tetragonal BaGe2Mg2Sr (space group P4mm); r2SCAN; density of states at the Fermi energy: 0.051 per eV per atom
trigonal Al3Mn4V2 (space group P-3m1); r2SCAN; density of states at the Fermi energy: 0.44 per eV per atom
hexagonal IrPuSn (space group P-62m); r2SCAN; density of states at the Fermi energy: 0.70 per eV per atom
Pd3Au3Ga2 (space group P-62m); r2SCAN; density of states at the Fermi energy: 0.47 per eV per atom
Tl3TeS3 (space group C2/m); r²SCAN+rVV10; density of states at the Fermi energy: 0.081 per eV per atom
tetragonal PtRh2W (space group I4/mmm); r2SCAN; density of states at the Fermi energy: 0.75 per eV per atom
cubic AuLaPd4 (space group F-43m); r2SCAN; density of states at the Fermi energy: 0.53 per eV per atom
rhombohedral Ni3Sn4 (space group R-3m); r2SCAN; density of states at the Fermi energy: 0.35 per eV per atom